Computed values

BeZnS2 (R3m, rhombohedral) (biaxially strained by +3% in the (0001) plane, cell otherwise fixed) was studied in HSE06+D3(BJ), where its calculated band-gap energy equals 4.10 eV.
Zn4HfSnO8 (P2/m, monoclinic) was studied in HSE06@PBE, where its calculated band-gap energy equals 3.17 eV.